Calculated properties

Task: estimate the the study of adsorption in HSE06+D4 (starting from r2SCAN's structures) result for tetragonal TiPd2Al3(110) [P4/mmm].
Answer: adsorption energy of Cl by HSE06+D4 -1.748 eV

Task: estimate the evGW0 result for orthorhombic Rb2S3 [Cmc21].
Answer: calculated band gap 3.69 eV

Task: estimate the HSE06 result for PbFCl-type SrClF.
Answer: calculated least direct gap 7.36 eV

Q: What does r2SCAN give for the (100) surface of Hf2Ti3Ge4 [P21/c]?
A: The adsorption energy of whole H2O in r2SCAN is -1.19 eV.

Task: estimate the HSE06 result for rhombohedral RbSmS2 [R-3m] (remark: 4f levels left out).
Answer: calculated band gap 3.14 eV

Q: What does r2SCAN give for tetragonal RuNbO4(100) [I41md]?
A: The surface energy is 1.08 J/m².

Task: estimate the r2SCAN+rVV10 result for tetragonal YNbGe [P4/nmm].
Answer: volume 21.0 Å³ per atom

Task: estimate the r2SCAN result for NaRhBi [Pnma].
Answer: volume 22.2 Å³ per atom